When substitutional F at the O site in low-density amorphous InGaZnO4 (ρ = 5.24 g/cm³) (at an O site originally bonded to Ga at 1.83 Å, Zn at 1.98 Å, In at 2.05 Å) is calculated with HSE06 (remark: a learned potential made the glass; not checked against measurements; one site in one model), the Fermi level, counted upwards from the conduction band minimum, at which the ion takes two electrons and parts into a neutral O vacancy and a distant ion (charge +1) is 0.20 eV.